Simulation summary

Task: estimate the r2SCAN result for am-Cu60Zr40 (spin polarization off, neighbour list from summed covalent radii with a 0.45 Å margin) (remark: a learned potential made the glass).
Answer: mean number of Cu neighbours of Cu 5.02, mean number of Zr neighbours of Cu 5.87, mean number of Cu neighbours of Zr 8.81 and mean number of Zr neighbours of Zr 6.27